DFT results

crystal, symmetry, case, functional, remark, "Q_Bader(La), lowest-energy state [e]", local magnetic moment on La in the most stable configuration [Bohr magnetons], defect relaxation volume in the ground state [Å^3], closest La-Ti contact in the lowest-energy structure [angstrom], closest La-Ru contact in the lowest-energy structure [angstrom]
cubic TiRu, Pm-3m, "La diffusing by the vacancy mechanism, starting from La on Ru's site and a vacancy of Ru, whose lowest pair has La moved to Ti's site", r2SCAN, a structure wasn't relaxed in its final electronic state, 0.76, 0.08, 11.8, 2.67, 2.69